Calculated properties

Task: estimate the HSE06 result for ordered Al0.5In0.5O [I4mm] (+2% axial strain in the [110] direction).
Answer: computed band gap 3.24 eV

Q: What does r²SCAN+D3(BJ) give for 3R-NbS2 [R3m] (+2.25% shear strain between [11-20] and [1-100])?
A: The mean distance to the nearest neighbour is 2.465 Å, the shortest distance from Nb to its first shell of neighbours is 2.463 Å and the longest distance from Nb to its first shell of neighbours is 2.481 Å.

Task: estimate the MACE-MPA-0 (machine-learned potential) result for FeLa2NaO6 [R-3].
Answer: bulk modulus 89 GPa

Q: What does r²SCAN+D3(BJ) give for H2GaCl5 [P1]?
A: The lowest optical phonon at the zone centre (negative if imaginary) is 44.84 cm⁻¹.

Q: What does PET-MAD-S 1.6 (machine-learned potential) give for IrLaSr [P3m1]?
A: The formation energy is -0.43 eV per atom.

Task: estimate the r2SCAN result for chalcopyrite CuInS2 [I-42d].
Answer: lowest optical phonon at the zone centre (negative if imaginary) 70.22 cm⁻¹

Task: estimate the HSE06 result for sodium tin bromide [Cmc21] ((010) plane strained biaxially by +1%).
Answer: computed band gap 2.99 eV

Task: estimate the r²SCAN+D3(BJ) result for ordered CrS1.5Se0.5 [P3m1] (pressurized to 2 GPa).
Answer: lattice constant a 3.057 Å, lattice constant c 11.98 Å, density 4.778 g/cm³, mean distance to the nearest neighbour 2.292 Å, shortest distance from Cr to its first shell of neighbours 2.266 Å and longest distance from Cr to its first shell of neighbours 2.386 Å

Q: What does PET-MAD-S 1.6 (machine-learned potential) give for ordered Mg0.5Zn0.5Se [P-4m2] (sheared by +2.25% between the [100] and [001] axes)?
A: The mean lattice thermal conductivity at 300 K is 16.59 W/(m K), the lattice thermal conductivity across the c axis at 300 K is 17.61 W/(m K), the lattice thermal conductivity along the c axis at 300 K is 14.55 W/(m K) and the mean lattice thermal conductivity at 300 K with a single isotope of each element is 17.81 W/(m K).

Q: What does HSE12s give for A15 AuTa3 (+0.5% axial strain in the [001] direction) (remark: without LO-TO splitting)?
A: The highest zone-center phonon is 253 cm⁻¹.

Task: estimate the MACE-MPA-0 (machine-learned potential) result for SnGa2CdAs4 [I-42m] (remark: without LO-TO splitting).
Answer: highest zone-center phonon 222 cm⁻¹

Task: estimate the LDA result for AlCsSi [P63/mmc] (remark: without LO-TO splitting).
Answer: highest zone-center phonon 441 cm⁻¹